Simulation summary

Formula; System; Method; Remark; Transition-state Rh–C bond length for the bond being broken [Å]; C···H distance in the TS geometry (bond making) [Å]; Absolute value of the transition-state imaginary frequency, frozen slab [cm-1]; Q_ads^TS (Bader, net) [e]; ZPE correction to the forward barrier [eV]
the reaction Rh(EtCp)* + H* → Rh* + EtCpH* on Rh(111); EtCpH: 1-ethylcyclopentadiene; rev-vdW-DF2; "the saddle is only one stage's, and another may be higher; DFT didn't follow the whole path"; 2.04; 1.60; 873; -0.01; -0.10